First-principles data

BiAs3Se6 [P21/m], (010) surface, 5.7 Å film; WC (remark: doubtful: it includes the strain energy of another functional's geometry); E_surf 0.52 J/m²
HfBa2S2Se2 (100) surface [I4/mmm], 4.9 Å film; r²SCAN; E_surf 0.46 J/m²
CrWNb2C2 (110) surface [P4mm], 8.9 Å film; HISS (remark: doubtful: it includes the strain energy of another functional's geometry); E_surf 2.51 J/m²
AuCrTe2 [R-3m], (11-20) surface, 5.9 Å film; HSE06 (remark: doubtful: it includes the strain energy of another functional's geometry); E_surf 0.49 J/m²
YAgAl [P-6m2], (11-20) surface, 11.4 Å film; r²SCAN (remark: doubtful: the cells may differ in a second way, such as a distortion that only some of them made, so their differences needn't come from the stated change); E_surf 1.32 J/m²
Y3Ge2 (101) surface [P4/mbm], 5.5 Å film; HSE06 (remark: doubtful: it includes the strain energy of another functional's geometry); E_surf 1.43 J/m²
Nb8Ge [Fmmm], (010) surface, 9.7 Å film; HISS (remark: doubtful: it includes the strain energy of another functional's geometry); E_surf 2.91 J/m²
CeAgSi2 [Cmcm], (001) surface, 4.1 Å film; HSE06 (remark: doubtful: it includes the strain energy of another functional's geometry); E_surf 1.20 J/m²
stannite CdAg2GeSe4 (100) surface, 14.7 Å film; PET-OMAD-S (machine-learned potential); E_surf 0.50 J/m²
Sm2O2S [P-3m1], (10-11) surface, 5.9 Å film; PBEsol; E_surf 1.35 J/m²
Hg2MgTe3 (010) surface [Cc], 13.7 Å film; PBEsol; E_surf 0.26 J/m²
HfSc2Ge2 (100) surface [P4/mbm], 10.7 Å film; HSE06 (remark: doubtful: it includes the strain energy of another functional's geometry); E_surf 1.95 J/m²
Zn4TaZr5 (110) surface [P4/mmm], 4.7 Å film; r2SCAN+D3(BJ); E_surf 2.07 J/m²
TiNaCs2Cl6 (110) surface [Fm-3m], 14.6 Å film; LDA (remark: doubtful: it includes the strain energy of another functional's geometry); E_surf 0.35 J/m²
HfTaSi [I4/mmm], (001) surface, 21.7 Å film; vdW-DF-cx; E_surf 2.32 J/m²
Cu2V (101) surface [I4/mmm], 9.8 Å film; PET-OMat-S (machine-learned potential); E_surf 2.04 J/m²